## cubic TaN(100) covered by hexagonal Tm(0001)
r2SCAN+rVV10 results
work of separation: 3.15 J/m²
shortest distance across: 2.25 Å
contact potential: 0.415 eV

## cubic Cu(110) covered by cubic Nb(110), fit 3
r2SCAN+rVV10 results
work of separation: 3.57 J/m²
shortest distance across: 2.46 Å
contact potential: 0.117 eV

## tetragonal Cu2ZnSiTe4(001) covered by cubic CaSe(100)
r2SCAN+rVV10 results
work of separation: 0.675 J/m²
shortest distance across: 2.41 Å
interface dipole: -0.767 eV

## trigonal Li2ZrF6(10-11) covered by orthorhombic MgSiN2(120)
r2SCAN+rVV10 results
work of separation: 1.26 J/m²
shortest distance across: 1.70 Å
interface dipole: -0.00489 eV

## orthorhombic GeSe(100) covered by tetragonal Rb2HgO2(110)
r2SCAN+rVV10 results
work of separation: 0.455 J/m²
shortest distance across: 1.98 Å
interface dipole: -2.49 eV

## cubic CaO(100) covered by cubic Rb2PtCl6(110)
r2SCAN+rVV10 results
work of separation: 0.278 J/m²
shortest distance across: 3.00 Å
interface dipole: 0.929 eV

## rhombohedral Ca2AsI(10-14) covered by cubic CaSe(100)
r2SCAN+rVV10 results
work of separation: 0.351 J/m²
shortest distance across: 3.07 Å
interface dipole: -0.0539 eV

## trigonal Ti2O(01-11) covered by cubic Al(110), fit 2
r2SCAN+rVV10 results
work of separation: 2.38 J/m²
shortest distance across: 2.29 Å
contact potential: 0.716 eV

## cubic Be2C(111) covered by hexagonal Hf(0001), fit 2
r2SCAN+rVV10 results
remark: this method failed a lab check: work of separation
work of separation: 1.88 J/m²

## monoclinic NbTe2(20-1) covered by cubic Ag(111), fit 2
r2SCAN+rVV10 results
work of separation: 1.04 J/m²
shortest distance across: 2.79 Å
contact potential: -0.546 eV

## F-43m ZnSe(110) on Pbcn CaNb2O6(100)
r2SCAN+rVV10 results
work of separation: 0.743 J/m²
shortest distance across: 1.94 Å
interface dipole: 3.37 eV

## orthorhombic InVO4(010) covered by cubic LuS(100), fit 2
r2SCAN+rVV10 results
remark: this method failed a lab check: work of separation
work of separation: 2.22 J/m²

## hexagonal LaSeF(10-10) covered by tetragonal Ba3In2O6(001)
r2SCAN+rVV10 results
work of separation: 0.963 J/m²
shortest distance across: 2.32 Å
interface dipole: -1.28 eV

## orthorhombic AlGaN2(010) [wurtzite (10-10)] covered by monoclinic InTaO4(010)
r2SCAN+rVV10 results
work of separation: 2.30 J/m²
shortest distance across: 1.92 Å
interface dipole: -0.638 eV

## P63mc CdS(11-20) on Aea2 Si2CN4(100)
r2SCAN+rVV10 results
work of separation: 0.695 J/m²
shortest distance across: 2.15 Å
interface dipole: -0.238 eV

## monoclinic TaON(100) covered by rhombohedral CaMgC2O6(10-11)
r2SCAN+rVV10 results
work of separation: 0.799 J/m²
shortest distance across: 2.14 Å
interface dipole: -2.06 eV

## cubic AlSb(110) covered by orthorhombic Ni2Si(001)
r2SCAN+rVV10 results
remark: this method failed a lab check: work of separation
work of separation: 2.14 J/m²

## orthorhombic MoGe2(001) covered by monoclinic MoTe2(001)
r2SCAN+rVV10 results
work of separation: 1.39 J/m²
shortest distance across: 2.66 Å
contact potential: 0.424 eV

## R-3m RbLuO2(0001) on F-43m GaAs(100)
r2SCAN+rVV10 results
work of separation: 0.325 J/m²
shortest distance across: 3.63 Å
interface dipole: -2.46 eV

## monoclinic MoTe2(001) covered by tetragonal Sn(100), fit 2
r2SCAN+rVV10 results
work of separation: 0.479 J/m²
shortest distance across: 3.17 Å
contact potential: -0.719 eV

## rhombohedral TlBiTe2(10-14) covered by cubic ScN(100)
r2SCAN+rVV10 results
work of separation: 0.584 J/m²
shortest distance across: 3.14 Å
interface dipole: -0.499 eV

## cubic Co3O4(100) covered by rhombohedral NaHoS2(10-14)
r2SCAN+rVV10 results
work of separation: 1.81 J/m²
shortest distance across: 2.11 Å
interface dipole: -1.20 eV

## Im-3m Ta(100) on P4/nmm AgLaOS(001)
r2SCAN+rVV10 results
remark: this method failed a lab check: work of separation
work of separation: 2.79 J/m²

## cubic GaSb(100) covered by cubic ScAl3(100)
r2SCAN+rVV10 results
remark: this method failed a lab check: work of separation
work of separation: 1.34 J/m²

## cubic Co2MnGa(111) covered by hexagonal Mg(0001)
r2SCAN+rVV10 results
work of separation: 3.02 J/m²
shortest distance across: 2.50 Å
contact potential: -0.408 eV

## tetragonal ZrO2(100) covered by hexagonal GaN(11-20)
r2SCAN+rVV10 results
work of separation: 1.33 J/m²
shortest distance across: 1.89 Å
interface dipole: 1.38 eV

## Pm-3m RbCaF3(110) on F-43m GaAs(110)
r2SCAN+rVV10 results
work of separation: 0.804 J/m²
shortest distance across: 1.92 Å
interface dipole: -1.48 eV

## Fdd2 Au2O3(010) on Pnnm FeSe2(001)
r2SCAN+rVV10 results
work of separation: 1.93 J/m²
shortest distance across: 1.77 Å
interface dipole: 1.45 eV

## hexagonal MoS2(0001) covered by trigonal BaMg2P2(0001), fit 2
r2SCAN+rVV10 results
work of separation: 0.474 J/m²
shortest distance across: 2.65 Å
interface dipole: -0.522 eV

## TiO2(100) (P42/mnm) covered by triclinic HfZrO4(110) [baddeleyite (110)]
r2SCAN+rVV10 results
work of separation: 1.18 J/m²
shortest distance across: 1.85 Å
interface dipole: -1.46 eV

## cubic YSe(100) covered by cubic NdSe(100)
r2SCAN+rVV10 results
work of separation: 1.28 J/m²
shortest distance across: 2.86 Å
contact potential: 0.209 eV

## cubic AgCl(100) covered by hexagonal SrP(10-10)
r2SCAN+rVV10 results
work of separation: 1.53 J/m²
shortest distance across: 2.42 Å
interface dipole: -1.04 eV